DFT results

a 4-layer GaSe stack with AbbA BaaB AbbA BaaB stacking (stacking written from the bottom layer up, anion sites capitalized) was studied in HSE06-D3(BJ) on r2SCAN+rVV10 geometries (remark: not checked against measurements), where its out-of-plane potential difference (top minus bottom, in vacuum) equals 0.0 mV and its 2D polarization Pz (+z upward, normal to the layers) equals 0.000 pC/m. Within rev-vdW-DF2, a bilayer of SnSSe (S-Sn-Se from the bottom) midway between AbC AbC and AbC BcA stacking (stacking written from the bottom layer up, anion sites capitalized) (remark: not checked against measurements) is found to have an out-of-plane potential difference (top minus bottom, in vacuum) of 572.1 mV. Within rev-vdW-DF2, an antiparallel bilayer with MgBr2 over HfSe2 in the intermediate stacking half-way from AbC AcB to AbC BaC (stacking sequence read from the bottom up, capital letters denote anions, lattice-matched by strain) (remark: not checked against measurements) is found to have an out-of-plane potential difference (top minus bottom, in vacuum) of 110.9 mV. a bilayer of GaSe-type GaInSe2 (Se-Ga-In-Se from the bottom) on SnSe2 in AbC CaaC stacking (stacking sequence read from the bottom up, capital letters denote anions, lattice-matched by strain) was studied in HSE06-D3(BJ) on r2SCAN+rVV10 geometries (remark: not checked against measurements), where its out-of-plane potential difference (top minus bottom, in vacuum) equals -256.3 mV. Within optB86b-vdW, bilayer ZnBr2 on PtSe2 (CdI2-type, parallel, AbC AbC) (stacking sequence read from the bottom up, capital letters denote anions, lattice-matched by strain) (remark: not checked against measurements) is found to have an out-of-plane potential difference (top minus bottom, in vacuum) of 228.8 mV, an interlayer shear mode frequency in the rigid-layer approximation of 14.5 cm^-1 and a layer-breathing mode (LBM) frequency for rigid layers of 25.5 cm^-1.